Computed values

Q: What does r2SCAN with HSE06 band edges give for the Al_{C} defect in 4H-carborundum (lattice site of multiplicity 2 and Wyckoff letter b, bonded to 4 Si, bond lengths averaging 1.88 Å) (remark: a lower state may be missing; a charge may not be stable; the host's gap may be too narrow; this method missed its lab check)?
A: The trap level E_t − E_v (2+/+) is 0.88 eV and the trap depth E_c − E_t (2+/+) is 2.26 eV.

Q: What does r2SCAN+rVV10 with HSE06 band edges give for the Mn_{Mo} defect in 2H-molybdenum(IV) sulfide (remark: less sure for a partly filled d or f shell; this method missed its lab check)?
A: The trap level E_t − E_v (0/−) is 0.85 eV and the trap depth E_c − E_t (0/−) is 0.63 eV.

Task: estimate the DD-r2SCAN result for the P_{Si}–H_{i} complex in beta-trisilicon tetranitride (spin magnetic moments of 0 and 1 μB in charge states 0 and -1, respectively) (remark: it has rearranged away from the named sites; one charge is never the lowest (negative U)).
Answer: trap level E_t − E_v (0/−) 4.99 eV and trap depth E_c − E_t (0/−) 1.96 eV

Task: estimate the DD-r2SCAN result for P on Al's site in α-Al2O3 (space group R-3c) (net spin 0 μB at charge 0 and 1 μB at charge -1).
Answer: trap level E_t − E_v (0/−) 7.10 eV and trap depth E_c − E_t (0/−) 3.05 eV

Q: What does DFT-r2SCAN give for the N_{i} defect in m-hafnium dioxide (spin magnetic moments of 1 and 0 μB in charge states +2 and +1, respectively) (remark: this method missed its lab check)?
A: The trap level E_t − E_v (2+/+) is 1.18 eV and the trap depth E_c − E_t (2+/+) is 3.41 eV.

Q: What does r2SCAN+rVV10 with HSE06 band edges give for the Gd_{W} defect in 2H-tungsten(IV) sulfide (remark: the carriers may be the host's own; not converged with the cell's size; this method missed its lab check; 4f levels left out)?
A: The trap level E_t − E_v (0/−) is 0.14 eV, the trap depth E_c − E_t (0/−) is 1.44 eV, the trap level E_t − E_v (−/2−) is 0.96 eV and the trap depth E_c − E_t (−/2−) is 0.62 eV.

Q: What does DD-r2SCAN give for the Mg_{Al}–H_{i} complex in aluminium nitride (AlN) (lowest-energy configuration for each charge state) (remark: the pair may not be bound; not checked against measurements)?
A: The trap level E_t − E_v (0/2−) is 4.51 eV, the pressure coefficient of ε(0/-2) − E_V is 8 meV/GPa and the rate of change with pressure of E_C − E_T for the (0/-2) level is 35 meV/GPa.

Task: estimate the DFT-HSE06 result for the Cl_{O} defect in cubic scandium(III) oxide (space group Ia-3) (remark: the host's gap may be too narrow; this method missed its lab check).
Answer: trap level E_t − E_v (+/0) 5.07 eV, trap depth E_c − E_t (+/0) 0.64 eV, trap level E_t − E_v (0/−) 5.34 eV and trap depth E_c − E_t (0/−) 0.38 eV

Q: What does DFT-HSE06 give for the Re_{Si} defect in alpha-quartz silicon(IV) oxide (remark: spin-orbit coupling matters here, and is left out; less sure for a partly filled d or f shell; the host's gap may be too narrow)?
A: The trap level E_t − E_v (−/2−) is 6.55 eV and the trap depth E_c − E_t (−/2−) is 1.28 eV.

Task: estimate the DFT-HSE06 result for the S_{Si}–Sn_{Si} complex in elemental silicon (Si) (spin magnetic moments of 0 and 1 μB in charge states +2 and +1, respectively).
Answer: trap level E_t − E_v (2+/+) 0.61 eV and trap depth E_c − E_t (2+/+) 0.53 eV

Q: What does DD-RSH-CAM + a hydrogenic model with r2SCAN's band mass give for the F_{O} defect in anatase titanium(IV) oxide (space group I41/amd) (remark: this method missed its lab check)?
A: The trap level E_t − E_v (+/0) is 4.66 eV and the trap depth E_c − E_t (+/0) is 0.00 eV.

Task: estimate the dielectric-dependent range-separated hybrid r2SCAN result for an interstitial atom of Si sitting inside the free-standing MoSi2N4 monolayer (remark: the same atoms are lower as another defect; such values missed their lab check).
Answer: trap level E_t − E_v (+/0) 0.88 eV, trap depth E_c − E_t (+/0) 1.97 eV, ε(+1/0) − E_vac -5.14 eV, trap level E_t − E_v (0/−) 2.73 eV, trap depth E_c − E_t (0/−) 0.12 eV and ε(0/-1) − E_vac -3.30 eV

Task: estimate the DD-RSH-CAM + a hydrogenic model with r2SCAN's band mass result for the Ag_{Ge} defect in alpha-germanium(II) telluride (remark: spin-orbit coupling matters here, and is left out; less sure for a partly filled d or f shell; this method missed its lab check).
Answer: trap level E_t − E_v (0/−) 0.00 eV and trap depth E_c − E_t (0/−) 0.55 eV

Task: estimate the r2SCAN+rVV10 result for F adatom on free-standing monolayer GaTe (remark: the same atoms are lower as another defect; such values missed their lab check).
Answer: trap level E_t − E_v (+/0) 0.80 eV, trap depth E_c − E_t (+/0) 1.04 eV, ε(+1/0) − E_vac -4.73 eV, trap level E_t − E_v (0/−) 0.91 eV, trap depth E_c − E_t (0/−) 0.93 eV and ε(0/-1) − E_vac -4.62 eV

Task: estimate the r2SCAN+rVV10 result for Ru substitutional at the Se site of freestanding single-layer 2H-WSe2 (remark: such values missed their lab check).
Answer: trap level E_t − E_v (+/0) 0.13 eV, trap depth E_c − E_t (+/0) 1.58 eV, ε(+1/0) − E_vac -5.22 eV, trap level E_t − E_v (0/−) 1.54 eV, trap depth E_c − E_t (0/−) 0.16 eV and ε(0/-1) − E_vac -3.80 eV

Q: What does dielectric-dependent range-separated hybrid r2SCAN give for a vacancy of Sb in free-standing monolayer antimonene (buckled honeycomb) (remark: depends on the cell's size; such values missed their lab check)?
A: The trap level E_t − E_v (+/0) is 0.36 eV, the trap depth E_c − E_t (+/0) is 2.17 eV and the ε(+1/0) − E_vac is -5.27 eV.